PBEsol+DMFT gives BiTi2Hf2Sb in I4mm, tetragonal a largest paramagnetic-state d-shell local moment at long times of 0.261 μ_B, a highest instantaneous on-site magnetic moment of the d electrons of 1.673 μ_B and a quasi-particle mass in units of the bare band mass of 1.233.
PBEsol+DMFT predicts that Co3Mn2Si in Cmmm, orthorhombic (+3% (001) biaxial strain, out-of-plane dimension fixed) has a largest paramagnetic-state d-shell local moment at long times of 3.556 μ_B and a highest instantaneous on-site magnetic moment of the d electrons of 3.714 μ_B.